Crystal; System; Method; Remark; Smallest bonded Al–N distance [Å]; Longest Al–N bond length [Å]; Distance from surface Al to the bonded F atom of the adsorbate [Å]
clean (10-10)-oriented AlN surface; "surface Al atom (bonded to 3 N, and to F of the adsorbate; 0.2 Å above the adsorbate-free surface's top heavy atom) beside reacted MoF6 (split into F4Mo (on Al and N) and 2 × F (on Al)), coverage 1.08 per nm²"; r2SCAN+rVV10; other products may be lower; 1.81; 1.97; 1.66